{"compound": "CaFeNiSi2", "space_group": "C2", "method": "DFT-HSE06", "remark": "doubtful: it includes the strain energy of another functional's geometry", "energy difference ΔE with respect to the I-4m2 ordered configuration [meV per atom]": 16.57}
{"compound": "CrHfCN", "space_group": "Fdd2", "method": "HSE12s", "remark": "doubtful: it includes the strain energy of another functional's geometry", "energy difference ΔE with respect to the I-4m2 ordered configuration [meV per atom]": -10.70}
{"compound": "monoclinic ZrPdCoSi2", "space_group": "#5", "method": "GAM", "remark": "doubtful: it includes the strain energy of another functional's geometry", "energy difference ΔE with respect to the I-4m2 ordered configuration [meV per atom]": -23.88}
{"compound": "tetragonal ordered Hf0.5Zr0.5Ga", "space_group": "#109", "method": "vdW-DF2", "remark": "doubtful: it includes the strain energy of another functional's geometry", "energy difference ΔE with respect to the I-4m2 ordered configuration [meV per atom]": -2.275}
{"compound": "orthorhombic ordered Mg0.2Cd0.4Zn0.4O", "space_group": "#20", "method": "DFT-HSE06", "remark": "doubtful: it includes the strain energy of another functional's geometry", "energy difference ΔE with respect to the I-4m2 ordered configuration [meV per atom]": -6.264}
{"compound": "orthorhombic Sc4SiPS2", "space_group": "#69", "method": "PET-OMat-S (machine-learned potential)", "energy difference ΔE with respect to the I-4m2 ordered configuration [meV per atom]": 11.17}
{"compound": "InGa2Al2P5", "space_group": "C222", "method": "GFN1-xTB (tight binding)", "energy difference ΔE with respect to the I-4m2 ordered configuration [meV per atom]": -37.72}
{"compound": "monoclinic CoRhScSi2", "space_group": "#5", "method": "BEEF-vdW", "remark": "doubtful: it includes the strain energy of another functional's geometry", "energy difference ΔE with respect to the I-4m2 ordered configuration [meV per atom]": -7.515}
{"compound": "CsRbAg2Br6", "space_group": "P4/mmm", "system": "P4/mmm order with 33% unlike pairs", "method": "DFT-HSE06", "remark": "doubtful: it includes the strain energy of another functional's geometry", "energy difference ΔE with respect to the I-4m2 ordered configuration [meV per atom]": 0.376}
{"compound": "Pb4SSe2Te", "space_group": "Cmme", "method": "DFT-HSE06", "remark": "doubtful: it includes the strain energy of another functional's geometry", "energy difference ΔE with respect to the I-4m2 ordered configuration [meV per atom]": -4.531}
{"compound": "tetragonal NiCoCaSi2", "space_group": "#82", "method": "PBEsol+SOC", "remark": "doubtful: it includes the strain energy of another functional's geometry", "energy difference ΔE with respect to the I-4m2 ordered configuration [meV per atom]": -8.297}
{"compound": "Au3AgIn3Sb2", "space_group": "C222", "method": "DFT-HSE06", "remark": "doubtful: it includes the strain energy of another functional's geometry", "energy difference ΔE with respect to the I-4m2 ordered configuration [meV per atom]": 2.376}